First-principles data

Q: What does HSE06 on r2SCAN geometries give for an In atom (bonded to 6 O; 3.43 Å from the defect) at interstitial H (charge -1; as H on metal; nearest metals Zn at 1.7 Å, In at 2.0 Å, In at 2.6 Å, Zn at 3.0 Å and Ga at 3.1 Å) in amorphous indium gallium zinc oxide with an atomic ratio of In:Ga:Zn = 1:2:1 (remark: such values missed their lab check, which had only other elements; a learned potential made the glass; usually not the lowest form at this charge)?
A: The indium-115 quadrupolar coupling C_Q is -283 MHz.

Task: estimate the HSE06 on r2SCAN geometries result for an In atom (bonded to 5 O at 2.06 to 2.23 Å) in amorphous InGaZnO4 of low density (4.75 g/cm³) (defect-free, quenched sample 3) (remark: such values missed their lab check, which had only other elements; a learned potential made the glass).
Answer: indium-115 quadrupolar coupling C_Q -180 MHz

Task: estimate the HSE06 on r2SCAN geometries result for an In atom (with a share of the trapped electrons; neighbours O at 2.18, 2.20, 2.25 and 2.29 Å; nearest metal In at 2.93 Å; 4.2 Å from the defect) at interstitial H (charge -1; as a hydroxyl; nearest metals In at 2.6 Å, In at 2.7 Å, In at 3.0 Å, In at 3.2 Å and In at 3.2 Å) in amorphous In2O3 (remark: such values missed their lab check, which had only other elements; a learned potential made the glass; it may ionize in a larger cell; metals trap two of the electrons, and in HSE06 such forms are almost never as stable as charge +1; includes a lasting rearrangement of the glass; the sign means little, as η is near 1).
Answer: indium-115 quadrupolar coupling C_Q -153 MHz and quadrupolar asymmetry parameter η$_{Q}$ 0.98

Q: What does HSE06 on r2SCAN geometries give for an In atom (bonded to 5 O; to 6 O without the defect; 2.62 Å from the defect) at an O vacancy holding two H (charge +2; as one H on metal and a hydroxyl; the missing O was bonded to 3 In and 1 Zn; nearest metals In at 1.9 Å, In at 2.3 Å, Zn at 2.6 Å, In at 2.8 Å and In at 3.4 Å) in amorphous In-Ga-Zn oxide (In:Ga:Zn = 10:1:1) (remark: such values missed their lab check, which had only other elements; a learned potential made the glass)?
A: The indium-115 quadrupolar coupling C_Q is 326 MHz.

Task: estimate the HSE06 on r2SCAN geometries result for an In atom (bonded to 6 O; 2.91 Å from the defect) at interstitial H (charge +1; as a hydroxyl; nearest metals In at 2.5 Å, In at 2.6 Å, In at 2.8 Å, In at 2.9 Å and In at 2.9 Å) in amorphous InGaO_x (In/Ga = 3/1) (remark: such values missed their lab check, which had only other elements; a learned potential made the glass).
Answer: indium-115 quadrupolar coupling C_Q 148 MHz

Q: What does r²SCAN give for an In atom (bonded to 5 O at 2.06 to 2.33 Å) in amorphous indium gallium zinc oxide with an atomic ratio of In:Ga:Zn = 2:1:1 (pristine structure from quench run 1) (remark: such values missed their lab check, which had only other elements; a learned potential made the glass)?
A: The indium-115 quadrupolar coupling C_Q is -299 MHz and the quadrupolar asymmetry parameter η$_{Q}$ is 0.85.

Q: What does r2SCAN with semicore states give for an In atom (bonded to 5 O at 2.02 to 2.55 Å) in amorphous indium gallium zinc oxide with an atomic ratio of In:Ga:Zn = 3:1:1 (pristine structure from quench run 1) (remark: such values missed their lab check, which had only other elements; a learned potential made the glass; the sign means little, as η is near 1)?
A: The indium-115 quadrupolar coupling C_Q is -357 MHz.

Q: What does LAK on r2SCAN geometries give for an In atom (bonded to 5 O; 3.08 Å from the defect) at an O vacancy (charge 0; the missing O was bonded to 3 In; nearest metals In at 1.9 Å, In at 2.5 Å, In at 2.5 Å, In at 3.1 Å and In at 3.3 Å) in amorphous InZnO_x (In/Zn = 5/1) (remark: such values missed their lab check, which had only other elements; a learned potential made the glass; it may ionize in a larger cell)?
A: The indium-115 quadrupolar coupling C_Q is 206 MHz.

Q: What does LAK on r2SCAN geometries give for an In atom (bonded to 7 O at 2.10 to 2.64 Å) in amorphous indium gallium zinc oxide with an atomic ratio of In:Ga:Zn = 3:1:2 (pristine structure from quench run 7) (remark: such values missed their lab check, which had only other elements; a learned potential made the glass)?
A: The indium-115 quadrupolar coupling C_Q is 268 MHz.

Task: estimate the r²SCAN result for an In atom (neighbours O at 2.07, 2.08, 2.10 and 2.13 Å; nearest metal Ga at 3.12 Å; 2.49 Å from the defect) at interstitial H (charge +1; as a hydroxyl; nearest metals Zn at 2.4 Å, In at 2.5 Å, Zn at 2.5 Å, In at 2.6 Å and In at 2.6 Å) in amorphous indium gallium zinc oxide with an atomic ratio of In:Ga:Zn = 4:2:3 (remark: such values missed their lab check, which had only other elements; a learned potential made the glass).
Answer: indium-115 quadrupolar coupling C_Q 183 MHz and quadrupolar asymmetry parameter η$_{Q}$ 0.56

Task: estimate the r²SCAN result for an In atom (bonded to 5 O; 3.86 Å from the defect) at interstitial H (charge -1; as a hydroxyl; nearest metals In at 2.7 Å, In at 2.7 Å, In at 2.9 Å, In at 3.1 Å and Zn at 3.1 Å) in amorphous InZnO_x (In/Zn = 1/1) (remark: such values missed their lab check, which had only other elements; a learned potential made the glass; it may ionize in a larger cell; metals trap two of the electrons, and in HSE06 such forms are almost never as stable as charge +1; includes a lasting rearrangement of the glass).
Answer: indium-115 quadrupolar coupling C_Q 307 MHz and quadrupolar asymmetry parameter η$_{Q}$ 0.87

Task: estimate the LAK on r2SCAN geometries result for an In atom (bonded to 5 O; 3.54 Å from the defect) at interstitial H (charge +1; as a hydroxyl; nearest metals Ga at 2.4 Å, Zn at 2.6 Å, In at 2.7 Å, Ga at 2.8 Å and In at 2.9 Å) in amorphous indium gallium zinc oxide with an atomic ratio of In:Ga:Zn = 2:2:1 (remark: such values missed their lab check, which had only other elements; a learned potential made the glass).
Answer: indium-115 quadrupolar coupling C_Q 321 MHz

Q: What does r²SCAN give for an In atom (bonded to 5 O; 3.86 Å from the defect) at an O vacancy (charge +2; the missing O was bonded to 2 In, 1 Ga and 1 Zn; nearest metals Ga at 2.1 Å, Zn at 2.4 Å, In at 2.4 Å, In at 2.6 Å and Ga at 3.2 Å) in amorphous In-Ga-Zn oxide (In:Ga:Zn = 2:1:2) (remark: such values missed their lab check, which had only other elements; a learned potential made the glass)?
A: The indium-115 quadrupolar coupling C_Q is -317 MHz and the quadrupolar asymmetry parameter η$_{Q}$ is 0.19.